First-principles data

slab model of the monoclinic ZrO2 (001) surface (P21/c, free-standing, 4 cation layers), 2 O removed per 27 Å² of each surface, with 2 F added in place of each
functional: r2SCAN+rVV10
remark: not checked against measurements
in-plane surface stress τ in the direction of the 5.13 Å cell vector (positive in tension): 0.27 N/m
τ⊥ (surface stress normal to the 5.13 Å cell edge, tension positive): -0.87 N/m
shear surface stress along the 5.13 Å cell edge (absolute value): 1.32 N/m